Computed values

Task: estimate the RPA, on RPBE's structures result for a (01$\bar{1}$1)-oriented surface of Pt$_{2}$Al$_{3}$ [P$\bar{3}$m1] (sites: 1).
Answer: E$_{ads}$(O) from the RPA -0.27 eV

Task: estimate the RPA, on RPBE's structures result for a (010)-oriented surface of TaPd$_{5}$ [Cmmm] (sites: 1).
Answer: E$_{ads}$(O) from the RPA 1.22 eV, adsorption energy of CO in the random phase approximation -0.71 eV and adsorption energy difference (O minus CO) in the random phase approximation 1.93 eV

Q: What does RPA, on RPBE's structures give for a (0001)-oriented surface of hexagonal Fe$_{3}$Sn (sites: 1)?
A: The E$_{ads}$(O) from the RPA is -0.21 eV.

Q: What does RPA, on RPBE's structures give for a (100)-oriented surface of Sc$_{5}$ZrN$_{4}$ [C2/m] (sites: 1)?
A: The E$_{ads}$(O) from the RPA is -4.19 eV.